Computed values

The neutral lead vacancy (V_Pb) (site 2 of 4) in ordered PbS0.75Se0.25 (space group Cmmm) (32-atom cell, from the pure elements) was studied in DFT-HSE06 (remark: doubtful: it includes the strain energy of another functional's geometry), where its formation energy E_f equals 2.9 eV.
The (110) surface of SnGe3 (space group Imm2) (11.9 Å film, hydrogen-capped) was studied in DFT-PBEsol, where its surface energy referenced to the bulk and molecular H2 equals 0.429 J/m2.
CaCu2Al intermetallic (space group R3m) was studied in DFT-HSE06, where its DOS within ~0.2 eV of E_F equals 0.381 states/eV per atom and its average Fermi velocity equals 7.583 10⁵ m/s.
A (101)-oriented surface of iron indium sulfide FeIn2S4 (space group I-42m) (14.8 Å film) was studied in DFT (LDA), where its magnetic moment equals 0.6 μ_B/atom.
A (100)-oriented surface of tungsten aluminum oxide WAlO4 (space group Cmmm) (12.7 Å film) was studied in DFT-r2SCAN, where its surface energy equals 2.3 J/m2.
Within DFT (LDA), ordered Cd0.875Zn0.125O (space group P4/mmm) (remark: doubtful: the average over energy may be far from the value at the Fermi level itself, and can even change the other way) is found to have a DOS within ~0.4 eV of E_F of 0.227 states/eV per atom.
A bismuth atom occupying a barium lattice site (Bi_Ba) in barium lanthanum tantalum oxide Ba2LaTaO6 (space group R-3) (1 in 6) was studied in DFT-r2SCAN, where its net spin magnetization integrated over the cell equals 1 μ_B and its maximum local spin moment equals 0.255 μ_B.
A (010)-oriented surface of niobium telluride Nb5Te (space group Cmmm) (20.6 Å film) was studied in TASK, where its DOS within ~0.2 eV of E_F equals 0.748 states/eV per atom.
Within MACE-MPA-0 (machine-learned potential), a (11-20)-oriented surface of Ir3Ni intermetallic (space group P-6m2) (4.0 Å film) is found to have a surface energy of 2.5 J/m2.
HfZr7Au8In4 intermetallic (space group Amm2) was studied in DFT-r2SCAN, where its crystal density equals 11.68 g/cc, its mean NN distance equals 2.821 Å, its lattice parameter a equals 7.070 Å, its unit cell dimension b equals 10.73 Å, its c equals 10.69 Å and its Hf–neighbour distance averaged over the 14 closest atoms equals 3.204 Å.
Within PET-OMat-S (machine-learned potential), a neutral Ta vacancy in TaZn2Ga4 (space group I4/mmm) (28-atom cell, from the pure elements) is found to have a formation energy E_f of 1.4 eV.
A neutral P vacancy in MgCuP (space group F-43m) (24-atom cell, from the pure elements) was studied in DFT-r2SCAN (remark: doubtful), where its formation energy E_f equals 2.1 eV.
Within DFT-r2SCAN, the barium copper oxide BaCu3O4 (space group Cmmm) (remark: doubtful) is found to have a magnetic moment of 0.1 μ_B/atom.
Within DFT-r2SCAN, a palladium atom occupying a silver lattice site (Pd_Ag) in AgAl4 intermetallic (space group I4/mmm) (1 in 5) is found to have a ΔE_sub of -1.7 eV.
Within r2SCAN+D4, the (001) surface of KNaZnO2 (space group C2/c) (8.9 Å film) is found to have an ionization potential of 3.8 eV.
Within MS1, the neutral lanthanum vacancy (V_La) in LaAsS (space group Pnma) (48-atom cell, from the pure elements) (remark: doubtful: it includes the strain energy of another functional's geometry) is found to have a formation energy E_f of 7.9 eV.
Within DFT-HSE06, a 2D form of UO2Cl is found to have an ionization potential of 7.6 eV.
NbCrMo intermetallic (space group Imma) was studied in DFT-r2SCAN, where its Mo–neighbour distance averaged over the 6 closest atoms equals 2.555 Å.
Within DFT-r2SCAN, Nb14WRh intermetallic (space group Cmmm) is found to have a DOS within ~0.4 eV of E_F of 1.037 states/eV per atom.
Within HSEsol, a (001)-oriented surface of Ta2Pd4Au3 intermetallic (space group C2/m) (16.3 Å film) is found to have a DOS within ~0.2 eV of E_F of 0.318 states/eV per atom.
AgCuSb (space group P4/nmm) was studied in PET-OMat-S (machine-learned potential), where its ΔE_f equals 0.0 eV/atom.
Within DFT (LDA), an indium atom occupying an arsenic lattice site (In_As) in GeAs2Te4 (space group R-3m) (1 in 8) is found to have a calculated occupied-unoccupied gap of 0.136 eV.
Within GAM, the neutral nitrogen vacancy (V_N) (5-fold site) in hafnium nitride Hf4N5 (space group I4/m) (36-atom cell) is found to have a DOS within ~0.4 eV of E_F of 0.211 states/eV per atom.
Within DFT-HSE06, the (001) surface of Pb2CdS3 (space group Cmcm) (5.8 Å film) is found to have a mean NN distance of 2.621 Å, a distance between the top and bottom atomic planes of the slab of 3.391 Å and a shortest nearest-neighbor distance of 2.552 Å.
Ag4Zn5 intermetallic (space group I4/mmm) was studied in PET-OMat-S (machine-learned potential), where its elastic constant C44 equals 35.31 GPa, its ν_VRH equals 0.405, its longitudinal sound speed in the polycrystalline material equals 3.520 km s⁻¹, its polycrystalline transverse sound velocity equals 1.406 km s⁻¹ and its elastic-constant Debye temperature T_D equals 187.9 K.
Within DFT-r2SCAN, TiPtAuCu intermetallic (space group I-4m2) (remark: doubtful: the average over energy may be far from the value at the Fermi level itself, and can even change the other way) is found to have a DOS within ~0.2 eV of E_F of 0.702 states/eV per atom.
A cobalt atom occupying an iron lattice site (Co_Fe) in potassium iron oxide KFeO2 (space group I-42d) (1 in 8) was studied in DFT-HSE06, where its lattice parameter a equals 5.644 Å, its c equals 7.944 Å, its average bond length at the dopant site (4 nearest neighbors) equals 1.846 Å and its volumetric strain based on volume per atom equals -0.724 %.
Mg4NiRhCo2Sb4 (space group I222) was studied in MACE-MPA-0 (machine-learned potential), where its B_0 equals 69 GPa.
Within MS1, a (110)-oriented surface of Mg2La3In intermetallic (space group P4/mmm) (5.5 Å film) is found to have a DOS within ~0.2 eV of E_F of 1.189 states/eV per atom.
Within DFT (LDA), the neutral yttrium vacancy (V_Y) (next to 3 S and 3 Se) in Y8PtSe3S4 (space group R-3m) (64-atom cell, from the pure elements) (remark: doubtful: it includes the strain energy of another functional's geometry) is found to have a formation energy E_f of 2.0 eV.
Within PET-MAD-S 1.6 (machine-learned potential), the neutral indium vacancy (V_In) (6-fold site) in SnGeIn4Se8 (space group R3m) (28-atom cell, from the pure elements) is found to have a formation energy E_f of 1.6 eV.
TiMoCu intermetallic (space group P4/nmm) was studied in DFT-PBEsol, where its ΔE_f equals -0.2 eV/atom.